First-principles data

We ran HSE on a vacancy on the Ga sublattice complexed with Zn replacing Ga in wurtzite gallium(III) nitride (P63mc, #186) (charge -1, spin 3/2, about C1 symmetry, nucleus: Ga with 4 N at 1.93 to 1.95 Å, 3.86 Å from the atom with the most spin) (remark: the isotropic part lacks core polarization) and found that its ⁶⁹Ga isotropic hyperfine coupling is -33.1 MHz and its anisotropic part (A∥ − a_iso)/2 of the ⁶⁹Ga hyperfine interaction is -0.41 MHz.
When Re replacing Ga in beta-gallia (C2/m, #12) (charge +3, spin 1/2, on the Ga site with 6 O at a mean 2.00 Å, about Cs symmetry, nucleus: Ga with 4 O at 1.81 to 1.92 Å, 3.42 Å from the atom with the most spin, mean of 2 alike) is calculated with HSE (remark: the isotropic part lacks core polarization), the ⁶⁹Ga isotropic hyperfine coupling is 50.9 MHz and the anisotropic part (A∥ − a_iso)/2 of the ⁶⁹Ga hyperfine interaction is 4.19 MHz.
When the H interstitial complexed with a vacancy on the P sublattice in cubic gallium(III) phosphide (charge +1, spin 1/2, about Cs symmetry, nucleus: Ga with 4 P at 2.36 to 2.38 Å, 3.87 Å from the atom with the most spin, mean of 2 alike) is calculated with PBEsol on HSE06 geometries (remark: this charge is never the stable one; the isotropic part lacks core polarization), the ⁶⁹Ga isotropic hyperfine coupling is 65.5 MHz and the anisotropic part (A∥ − a_iso)/2 of the ⁶⁹Ga hyperfine interaction is 2.93 MHz.
When a vacancy on the As sublattice complexed with a Ga antisite on the As site in zinc-blende gallium(III) arsenide (charge +2, spin 1/2, about Cs symmetry, nucleus: Ga with 4 As at 2.45 to 2.47 Å, 6.15 Å from the atom with the most spin, mean of 2 alike) is calculated with HSE (remark: probably depends on the cell's size; the isotropic part lacks core polarization), the ⁶⁹Ga isotropic hyperfine coupling is 18.8 MHz and the anisotropic part (A∥ − a_iso)/2 of the ⁶⁹Ga hyperfine interaction is 6.53 MHz.